tetragonal Ba2MnO4 (I4/mmm), cesium atom occupying a barium lattice site (Cs_Ba), substitution level 1/10; HSE06 (remark: not the ground state); density of states within about 0.4 eV of the Fermi level 0.198 states/eV per atom; spin polarisation near the Fermi level 50.79 %; net spin moment of the cell 14 μB; largest spin moment on one atom 2.745 μB
tetragonal Cu5ZnO8 (I-4m2), nickel atom occupying a copper lattice site (Ni_Cu) (4-fold site), substitution level 1/10; PBEsol (remark: doubtful); density of states within about 0.4 eV of the Fermi level 0.650 states/eV per atom; spin polarisation near the Fermi level 13.32 %; net spin moment of the cell 9.852 μB; largest spin moment on one atom 1.010 μB
tetragonal La2Pd4AgSi3 (P-4m2), aluminum atom occupying a silicon lattice site (Al_Si) (4-fold site), substitution level 1/12; HSE06; density of states within about 0.4 eV of the Fermi level 0.456 states/eV per atom
trigonal MgCuSi (P31m), neutral copper-on-silicon antisite (Cu_Si) (next to 6 Cu and 3 Mg), supercell size: 27 atoms; PBEsol; density of states within about 0.4 eV of the Fermi level 0.357 states/eV per atom
hexagonal SrPt4B (P6/mmm); PBEsol; density of states within about 0.4 eV of the Fermi level 0.514 states/eV per atom
orthorhombic Sc8C4Sb2AsP (Imm2); OFR2; density of states within about 0.4 eV of the Fermi level 0.271 states/eV per atom
Pd3S8 (R-3); PBEsol; density of states within about 0.4 eV of the Fermi level 0.483 states/eV per atom
monoclinic Cu2GeSe3 (copper germanium selenide) (Cm), cobalt atom occupying a germanium lattice site (Co_Ge), substitution level 1/5; BLYP; density of states within about 0.4 eV of the Fermi level 0.304 states/eV per atom; spin polarisation near the Fermi level 6.88 %; net spin moment of the cell 1.939 μB; largest spin moment on one atom 1.666 μB
orthorhombic AlPt13Pd2 (Amm2), pair in the middle configuration; BEEF-vdW; density of states within about 0.4 eV of the Fermi level 1.307 states/eV per atom
hexagonal Mn3SnGe2 (P6/mmm), indium atom occupying a germanium lattice site (In_Ge), substitution level 1/12; r²SCAN; density of states within about 0.4 eV of the Fermi level 0.465 states/eV per atom; spin polarisation near the Fermi level -22.24 %; net spin moment of the cell 41.14 μB; largest spin moment on one atom 2.625 μB
tetragonal Pt2Si (diplatinum silicide) (I4/mmm), tin atom occupying a platinum lattice site (Sn_Pt), substitution level 1/16; MS0; density of states within about 0.4 eV of the Fermi level 0.331 states/eV per atom
cubic VIrAl2 (Fm-3m), platinum atom occupying an iridium lattice site (Pt_Ir), substitution level 1/8; r²SCAN; density of states within about 0.4 eV of the Fermi level 0.383 states/eV per atom; spin polarisation near the Fermi level 45.67 %; net spin moment of the cell 22.92 μB; largest spin moment on one atom 2.394 μB